Calculated properties

According to GGA-PBEsol, the band of the Si-O stretch of OH bonded to Hf and Si (mixed with the torsion of OH bonded to Si; 2 modes per cell) at the reacting site before the step O-H* + O-Hf(OH)3* → (O)2Hf(OH)2* + H2O (earlier: HfCl4 binds at O-H and loses Cl as HCl, then H2O replaces the grafted group's Cl with OH, releasing HCl (three times)) on amorphous SiO2 with a surface OH density of 4.1 nm⁻² (slab model with a cell area of 1.5 nm²) (remark: not checked against measurements; one small patch, and a learned potential made the glass; rough, from few k-points) has an in-plane infrared intensity I_x + I_y per cell of 480 km/mol.